Crystal & Symmetry & Method & Softest optical mode frequency at q = 0 (negative if unstable) [1/cm] \\
\hline
CrFePt6 & P4/mmm & PET-OMat-S (machine-learned potential) & 74.23 \\